Simulation summary

cubic AgCuSb (F-43m) by LDA -> DOS within ~0.2 eV of EF 0.316 states/eV per atom, average Fermi velocity 10.45 10⁵ m/s, modulus of rigidity (Hill average) 27.02 GPa, Young's modulus (Voigt–Reuss–Hill average) 74.53 GPa, elastic tensor component C11 134.3 GPa, elastic tensor component C12 87.24 GPa
tetragonal V4WRu (P4/mmm) by r2SCAN -> mean atomic volume 13.6 Å3/atom